DFT results

compound & functional & minimum adatom–Cu distance in the ground-state adsorption geometry [Å] & adatom height at the lowest-energy site, relative to the outermost atom of the clean surface [Å] & QTAIM (Bader) charge at the minimum-energy site [e] & absolute Hirshfeld spin moment of the adatom at its most stable site [Bohr magnetons] \\
\hline
a single Nb adatom on Cu(100) & r2SCAN+rVV10 & 2.52 & 1.75 & 0.66 & 2.40 \\